DFT results

With r2SCAN, we obtain for ZrCuIn (Cmcm) a rigidity modulus of 51.3 GPa, a modulus of elasticity of 134 GPa, a Poisson ratio (ν) of 0.31, a density of 8.18 g/cm^3, a B of 116 GPa and a universal anisotropy index (5G_V/GR + KV/KR − 6) of 0.58. With r2SCAN, we obtain for Mg2Pd6Pt (P42/mnm) a rigidity modulus of 54.5 GPa, a modulus of elasticity of 146 GPa, a Poisson ratio (ν) of 0.34, a density of 10.7 g/cm^3, a B of 156 GPa and a universal anisotropy index (5G_V/GR + KV/KR − 6) of 1.4. Calculations on Dy3Cu3Sb4 (I-43d) with r2SCAN yield a rigidity modulus of 56.2 GPa, a modulus of elasticity of 138 GPa, a Poisson ratio (ν) of 0.23, a density of 8.92 g/cm^3, a B of 84.4 GPa and a universal anisotropy index (5G_V/GR + KV/KR − 6) of 0.00. Calculations on LaSiTe3 (P21/c) with r²SCAN+rVV10 yield a rigidity modulus of 18.8 GPa, a modulus of elasticity of 48.7 GPa, a Poisson ratio (ν) of 0.29, a density of 5.69 g/cm^3, a B of 38.3 GPa and a universal anisotropy index (5G_V/GR + KV/KR − 6) of 0.68. Calculations on B2SO6 (Ibam) with r2SCAN yield a rigidity modulus of 56.7 GPa, a modulus of elasticity of 138 GPa, a Poisson ratio (ν) of 0.22, a density of 2.86 g/cm^3, a B of 76.6 GPa and a universal anisotropy index (5G_V/GR + KV/KR − 6) of 1.6. With r²SCAN+U, we obtain for SrMo2(PO4)3 (P-1) a rigidity modulus of 45.0 GPa, a modulus of elasticity of 107 GPa, a Poisson ratio (ν) of 0.19, a density of 3.80 g/cm^3, a B of 50.2 GPa and a universal anisotropy index (5G_V/GR + KV/KR − 6) of 1.1. With r²SCAN+U, we obtain for La2MgWO6 (P-1) a rigidity modulus of 53.4 GPa, a modulus of elasticity of 144 GPa, a Poisson ratio (ν) of 0.34, a density of 7.61 g/cm^3, a B of 148 GPa and a universal anisotropy index (5G_V/GR + KV/KR − 6) of 1.9. With r²SCAN+rVV10, we obtain for Rb2SbCl3F2 (P-1) a rigidity modulus of 9.5 GPa, a modulus of elasticity of 24.7 GPa, a Poisson ratio (ν) of 0.31, a density of 3.57 g/cm^3, a B of 21.1 GPa and a universal anisotropy index (5G_V/GR + KV/KR − 6) of 0.49. Calculations on ScZr2Ru4Al (R-3m) with r2SCAN yield a rigidity modulus of 81.3 GPa, a modulus of elasticity of 213 GPa, a Poisson ratio (ν) of 0.31, a density of 8.53 g/cm^3, a B of 187 GPa and a universal anisotropy index (5G_V/GR + KV/KR − 6) of 0.28. With r²SCAN+rVV10, we obtain for GaTeSe2 (Pm) a rigidity modulus of 13.4 GPa, a modulus of elasticity of 33.8 GPa, a Poisson ratio (ν) of 0.26, a density of 5.08 g/cm^3, a B of 21.8 GPa and a universal anisotropy index (5G_V/GR + KV/KR − 6) of 1.1. Calculations on NaSi2O4(OH)·H2O (Fdd2) with r2SCAN yield a rigidity modulus of 28.6 GPa, a modulus of elasticity of 71.5 GPa, a Poisson ratio (ν) of 0.25, a density of 2.29 g/cm^3, a B of 44.1 GPa and a universal anisotropy index (5G_V/GR + KV/KR − 6) of 1.3. Experiment gives NaSi2O4(OH)·H2O (Fdd2) a density of 2.264 g/cm³ (grumantite, from X-ray cell). Calculations on Ba2CoF6 (I4/mmm) with r²SCAN+U yield a rigidity modulus of 30.3 GPa, a modulus of elasticity of 79.0 GPa, a Poisson ratio (ν) of 0.30, a density of 5.46 g/cm^3, a B of 65.2 GPa and a universal anisotropy index (5G_V/GR + KV/KR − 6) of 0.53.